DFT results

## a-Si₃N₄ with 4.3 NH₂/nm² and 4.3 NH/nm², reaction N-H* + B2H6 → N-B2H5* + H2, 1.16 nm² supercell, gas pressure 10 Pa
transition-state theory on HSE06-D3(BJ)//r2SCAN+rVV10 results
remark: r2SCAN+rVV10 missed its lab check on sticking probabilities; a higher saddle may lie on the way; its edge-sharing tetrahedra may be unusually reactive; one patch of a glass that a learned potential made; other bonds change too; the saddle may be that of another motion; the slab has a lower form; with estimated vibrations
log10[k(250 °C)/s⁻¹] for the adsorbed precursor state reacting: -7.4

## OH-terminated amorphous HfO₂ (6.7 OH nm⁻²), reaction O-[C5H13O2Si]* + Hf(OtBu)4 → O-Hf(OtBu)3* + [C5H13O2Si]OtBu* (Hf(OtBu)4 = tetrakis(tert-butoxo)hafnium) at a full inhibitor layer of trimethoxy(propyl)silane (bound by Si(nPr)(OMe)3 + H* → SiC5H13O2* + CH4O; 2.5 per nm²), less one molecule per cell,, 1.19 nm² supercell, gas pressure 10 Pa
transition-state theory on HSE06-D3(BJ)//r2SCAN+rVV10 results
remark: not checked against measurements; an unconfirmed saddle; crowded by its periodic images; one patch of a glass that a learned potential made; with estimated vibrations
log10[k(250 °C)/s⁻¹] for the adsorbed precursor state reacting: -10.1

## bare W(110), reaction [C6H13S]* + MoCl5 → Cl* + [C6H13S]MoCl4 at a full inhibitor layer of hexanethiol (bound by HexSH → C6H13S* + ½ H2; 6.1 per nm²), less one molecule per cell,, 1.48 nm² cell, gas at 10 Pa
transition-state theory on rev-vdW-DF2//r2SCAN+rVV10 results
remark: not checked against measurements; each molecule is taken to wait as the bound ion; from a constrained structure, not a true saddle; the adsorbed precursor is ionized, so this holds only at about one per cell; the reference layer relaxed to a lower form; the top may be a constrained point on the way into the layer; with estimated vibrations
log10[k(400 °C)/s⁻¹] for the adsorbed precursor state reacting: 0.7

## OH-terminated amorphous SiO₂ (4.1 OH nm⁻²), reaction O-[C3H9Si]* + MoO2Cl2 → O-MoOCl2(O[C3H9Si])* at a full inhibitor layer of hexamethyldisilazane (bound by SiMe3(NHSiMe3) + H* → SiC3H9* + SiC3H11N; 2.8 per nm²), 1.45 nm² supercell, gas pressure 10 Pa
transition-state theory on optB88-vdW//r2SCAN+rVV10 results
remark: not checked against measurements; one patch of a glass that a learned potential made; the slab has a lower form; with estimated vibrations
log10[k(400 °C)/s⁻¹] for the adsorbed precursor state reacting: 0.8